Within r2SCAN+rVV10, orthorhombic Dy2PbTe4 [Pnma] is found to have a formation energy of -1.30 eV per atom.

Within r2SCAN+rVV10, rhombohedral CoBa4O6 [R-3c] is found to have a formation energy of -2.43 eV per atom.

Within DFT (r2SCAN), rhombohedral Ti7Zn8PrF48 [R-3] is found to have a formation energy of -3.24 eV per atom.

Within r2SCAN0, Ca23MgHf4O32 [Cmmm] is found to have a formation energy of -3.34 eV per atom.

tetragonal NiCo2 [I4/mmm] was studied in DFT (r2SCAN), where its formation energy equals 0.01 eV per atom.

Within DFT (r2SCAN), Ti4GeC3 [P63/mmc] is found to have a formation energy of -0.96 eV per atom.

Within DFT (r2SCAN), cubic InY3C [Pm-3m] is found to have a formation energy of -0.69 eV per atom.

Ag8Zn4Sc3NbF28 [P1] was studied in DFT (r2SCAN), where its formation energy equals -2.59 eV per atom.

Within DFT (r2SCAN), monoclinic Ca5Si2 [C2/c] (no spin) is found to have a formation energy of -0.42 eV per atom.

rhombohedral ZrUN2 [R-3m] was studied in DFT (r2SCAN), where its formation energy equals -1.79 eV per atom.

Within DFT (r2SCAN), Chevrel-phase Mo3S4 is found to have a formation energy of -0.79 eV per atom.

orthorhombic Ti3S [Cmcm] was studied in DFT (r2SCAN), where its formation energy equals -0.92 eV per atom.

rock-salt lanthanum monotelluride [Fm-3m] was studied in DFT-PBEsol, where its formation energy equals -1.60 eV per atom. When it is measured, the formation enthalpy is -279.2 kJ/mol (298 K, Knudsen effusion mass spectrometry).

Within HSE06+D3, orthorhombic SnHfS3 [Pnma] is found to have a formation energy of -1.29 eV per atom.

Within DFT (r2SCAN), cubic SnGaNi [F-43m] is found to have a formation energy of -0.24 eV per atom.

Within DFT (r2SCAN), rhombohedral GaBO3 (gallium borate) [R-3c] is found to have a formation energy of -1.42 eV per atom.